NiCu (space group C2/m, No. 12), (001) surface plane, 12.7 Å film; PET-OMat-S (machine-learned potential); γ_surf 2.0 J/m²